Zr3Co4Ge2Si2 in No. 71, neutral Si vacancy defect (Vac_Si), 33-atom supercell | r2SCAN | mean outward shift of the defect site's first shell of neighbours: 0.071 Å | largest shift of a host atom: 1.877 Å
CaBi2O6 in No. 162, (11-20) surface, t_film = 8.3 Å | PBEsol | electron affinity: 6.40 eV
Cs2PtF6 in No. 164, (10-10) surface, t_film = 10.7 Å | HSE06 | calculated band gap: 4.93 eV
VGa3 in I4/mmm, (100) surface, 3.7 Å film | HSE06 | density of states within about 0.2 eV of the Fermi level: 0.446 states/eV per atom | largest spin moment on one atom: 2.713 μB
SrCaSb2O2Se3 in No. 8 | r2SCAN (remark: doubtful) | mean electron mass: 0.34 m_e
Y3O4Cl in No. 63, neutral O vacancy defect (Vac_O) (site 1 of 3), 32 atoms per supercell, pure elements as reference | vdW-DF-C09 (remark: doubtful: it includes the strain energy of another functional's geometry) | defect formation energy: 7.20 eV
La6IrSn2 in P-62m, (10-10) surface, 7.3 Å film | HISS | density of states within about 0.2 eV of the Fermi level: 0.849 states/eV per atom
Au2Cu2Sn in No. 127 | AM05 | density of states within about 0.4 eV of the Fermi level: 0.269 states/eV per atom